gaseous Ta(SiH3)F4⁺, doublet, rearranged, cation of: tetrafluoro(silyl)tantalum by ωB97X-D3(BJ) -> tantalum–silicon distance 3.842 Å, shortest Ta–F distance 1.819 Å
gas-phase silylation Ta((CH3)3CN)(N(CH3)2)3 + SiH4 → Ta((CH3)3CN)(N(CH3)2)2(SiH3) + HN(CH3)2 by ωB97X-D3(BJ) -> Ta-Si distance (new bond, first product) 2.63 Å, MBO of the newly formed Ta–Si bond in product 1 0.94, Hirshfeld partial charge on the Ta atom of the first product 0.56 e, H-N distance (new bond, second product) 1.01 Å, Mayer bond order of the new H-N bond in the second product 0.98
TaBr5 + Si2H6 → Ta(SiH3)Br4 + SiH3Br (silylation, gas phase) by ωB97X-D3(BJ) -> Ta-Si distance (new bond, first product) 2.60 Å, MBO of the newly formed Ta–Si bond in product 1 0.97, Hirshfeld partial charge on the Ta atom of the first product 0.41 e, Si-Br distance (new bond, second product) 2.21 Å, Mayer bond order of the new Si-Br bond in the second product 1.13, q_Hirshfeld(Si) in product 2 0.31 e